Calculated properties

We ran ωB97X-D3(BJ) on gaseous Ta(CF3)F4⁺ (doublet, cation of: tetrafluoro(trifluoromethyl)tantalum) and found that its Hirshfeld charge on Ta is 1.21 e, its Hirshfeld charge of the trifluoromethyl group is 0.28 e, its min. Hirshfeld charge, single terminal F on central Ta is -0.13 e, its maximum partial charge (Hirshfeld) of any monatomic F ligand on the central Ta is -0.11 e, its Hirshfeld spin population on the Ta atom is 0.01 and its Hirshfeld spin population on the CF3 ligand is 0.99.